First-principles data

r²SCAN+rVV10 predicts that the reaction Si-H* + AlMe2(OiPr) → Si-AlMe(OiPr)* + CH4 (ligand exchange on a hydrogen-ended surface) on H/Si(111) at a coverage of one H on each first-layer Si (lateral cell size 1.15 nm²) has a d(Al–Si) of the new bond in the product of 2.44 Å.
r²SCAN+rVV10 predicts that the reaction Al(CH3)3(g) + H* → Al(CH3)2* + CH4(g) (exchange with a surface group; the two bonds swap partners) at a surface Si atom on hydrogen-covered 4H-SiC(0001) (lateral cell area of 0.98 nm²) has a d(Al-Si) of the new bond, product of 2.54 Å.